First-principles data

* trirutile-type MgTa2O6, +1.5% uniaxial strain along [110]: DFT-r2SCAN hole effective mass (harmonic mean over directions) 2.067 m₀, strain-induced change in total energy 2.912 meV/atom, longitudinal stress in uniaxial tension (+) or compression (−) 5.399 GPa
* ZrTi2SeS5 [Cm, No. 8]: r2SCAN+rVV10 hole effective mass (harmonic mean over directions) 0.271 m₀
* BaLi4As2 [R-3m, No. 166], on the lattice of BaLi4Sb2: SCAN+rVV10 hole effective mass (harmonic mean over directions) 0.392 m₀
* ScTa3O9 [Pnma]: DFT-r2SCAN hole effective mass (harmonic mean over directions) 1.653 m₀
* Pb2MgSe3 [Immm, No. 71], +1% biaxial strain in the (001) plane: DFT-PBEsol hole effective mass (harmonic mean over directions) 0.189 m₀, strain-induced change in total energy 1.508 meV/atom, half-trace of the in-plane stress tensor (compression negative) 1.006 GPa
* KLa2NbO6 [R3]: WC (remark: doubtful) hole effective mass (harmonic mean over directions) 2.916 m₀
* InSiO3 [P-31m], -3% uniaxial strain along [1-100]: DFT-PBEsol hole effective mass (harmonic mean over directions) 0.954 m₀, strain-induced change in total energy 7.379 meV/atom, longitudinal stress in uniaxial tension (+) or compression (−) -5.630 GPa
* Na2UF8 [I4/mmm, No. 139], +1.2% biaxial strain in the (001) plane: DFT-PBEsol hole effective mass (harmonic mean over directions) 4.355 m₀, strain-induced change in total energy 0.414 meV/atom, half-trace of the in-plane stress tensor (compression negative) 0.382 GPa
* Ga4TeSe3 [P63mc, No. 186], +1% uniaxial strain along [1-100]: r2SCAN+D4 hole effective mass (harmonic mean over directions) 0.221 m₀
* VS2H [R3m, No. 160], +3% uniaxial strain along [1-100]: DFT-r2SCAN hole effective mass (harmonic mean over directions) 1.413 m₀
* hexagonal WO3 [P6/mmm], +2% biaxial strain in the (11-20) plane, other dimensions held: MS-PBEl (remark: doubtful) hole effective mass (harmonic mean over directions) 1.927 m₀
* Si2H7NS [Cc]: TASK (remark: doubtful) hole effective mass (harmonic mean over directions) 1.937 m₀
* PbZn2O3 [Immm, No. 71]: mBJ (remark: doubtful) hole effective mass (harmonic mean over directions) 1.103 m₀
* MgCd4S4Te [I-4m2, No. 119]: TASK (remark: doubtful) hole effective mass (harmonic mean over directions) 0.604 m₀
* ilmenite-type ZnSiO3 [R-3, No. 148], +2% biaxial strain in the (10-10) plane: SG4 hole effective mass (harmonic mean over directions) 1.638 m₀
* TlHgSbBr6 [P312]: DFT-PBEsol hole effective mass (harmonic mean over directions) 3.026 m₀, Hill-averaged shear modulus G_H 4.50 GPa, polycrystalline Young's modulus (Hill) 12.33 GPa, single-crystal elastic constant C11 27.63 GPa, single-crystal elastic constant C12 16.84 GPa
* RbTlZn2As2 [P-3m1, No. 164]: DFT-PBEsol hole effective mass (harmonic mean over directions) 0.382 m₀
* PbReF6 [R-3m, No. 166]: DFT-r2SCAN (remark: doubtful) hole effective mass (harmonic mean over directions) 3.179 m₀
* BiNbO4 [Cmc21, No. 36], +2% uniaxial strain along [100], other dimensions held: DFT-PBEsol hole effective mass (harmonic mean over directions) 1.419 m₀, strain-induced change in total energy 5.084 meV/atom, longitudinal stress in uniaxial tension (+) or compression (−) 6.301 GPa
* Na2SnCl4 [Cmmm, No. 65]: DFT-PBEsol hole effective mass (harmonic mean over directions) 1.826 m₀, Hill-averaged shear modulus G_H 8.69 GPa, polycrystalline Young's modulus (Hill) 21.92 GPa, Poisson's ratio (Voigt–Reuss–Hill average) 0.262, polycrystalline longitudinal sound velocity 3.125 km/s
* Y4Ta2O11 [P-1, No. 2]: DFT-PBEsol (remark: doubtful: the cell isn't fully relaxed) hole effective mass (harmonic mean over directions) 3.575 m₀
* CdTiN2 [P3m1, No. 156], on the lattice of ZnTiN2: r2SCAN+rVV10 hole effective mass (harmonic mean over directions) 0.427 m₀
* Na2PbI4 [Imma], Imma order with 62% unlike pairs: DFT-r2SCAN hole effective mass (harmonic mean over directions) 0.450 m₀, relative energy vs. Cmmm ordering 53.31 meV/atom
* Li5PO5 [C2/m]: DFT (LDA) (remark: doubtful) hole effective mass (harmonic mean over directions) 1.619 m₀